* NbCaSr2O6 in P21/c, neutral oxygen vacancy defect (Vac_O) (site 1 of 3), 40-atom simulation cell: hybrid DFT (HSE06) density of states within about 0.4 eV of the Fermi level 0.563 states/eV per atom
* MoZr2HfC4 in C2/m, (0 1 0) slab, 6.4 Å thick: hybrid DFT (HSE06) work function 3.6 eV